Calculated properties

compound; space group; theory; remark; result
Ca₃Fe₂B₄C₄AsP; Aea2, No. 41; r2SCAN meta-GGA; -; "maximum magnetic moment on an individual atom 2.61 μ_B; volume magnetization μ0M 0.00 T; abs(P(EF)) 0.00 %; ferromagnetic stabilization energy relative to the lowest competing magnetic order -278 meV per magnetic atom"
CoCr₄Te₈; P3̄m1, No. 164; r2SCAN meta-GGA; -; "μ0H_a (r2SCAN, self-consistent) 2.5 T; hardness parameter κ from self-consistent r2SCAN calculations 1.74; self-consistent r2SCAN energy-product limit 34 kJ/m³; magnetization μ_0M (r2SCAN) 0.41 T"
BaSr2Mn2Si4O14; C2; r2SCAN+U; -; enthalpy of formation -3.05 eV per atom
AcBiOS₂; P4/nmm, No. 129; HSE06 with spin-orbit coupling; -; "Eg,dir − Eg (HSE06+SOC) 0.00 eV; Eg(HSE06) − Eg(HSE06+SOC) 0.55 eV"
GeNb₂O₅; P1̄, No. 2; the learned potential PET-MAD, at its own relaxed structure and not DFT's; -; V0 (MLIP-relaxed structure) 15.24 A^3/atom
NiSn₂; Fm3̄m, No. 225; r2SCAN meta-GGA; -; average volume per atom 20.1 A^3/atom
Y₂ZnGeO₆; P2₁/c, No. 14; r2SCAN meta-GGA; -; average volume per atom 11.1 A^3/atom
Co₁₁Pt₄Ge; I4/mmm, No. 139; r2SCAN meta-GGA; -; "maximum magnetic moment on an individual atom 2.07 μ_B; volume magnetization μ0M 1.29 T; abs(P(EF)) 74 %; ferromagnetic stabilization energy relative to the lowest competing magnetic order 91 meV per magnetic atom"
GdBiO₃; P6₃/mmc, No. 194; r2SCAN meta-GGA; -; "ρ 8.20 g/cm3; energy relative to competing phases 192 meV/atom; cohesive energy 5.31 eV per atom"
LaNbF7; P21; HSE06+D3; -; average volume per atom 16.8 A^3/atom
Hg₇BeSe₈; F4̄3m, No. 216; r2SCAN+rVV10; -; "ρ 7.79 g/cm3; energy relative to competing phases 61 meV/atom; cohesive energy 2.20 eV per atom; electronic density of states at the Fermi level N(EF) 0.00 per eV per atom"
Y₂RuO₅; C2/m, No. 12; r2SCAN+rVV10; the magnetic order is undecided; "maximum magnetic moment on an individual atom 0.59 μ_B; volume magnetization μ0M 0.00 T; ferromagnetic stabilization energy relative to the lowest competing magnetic order -1 meV per magnetic atom"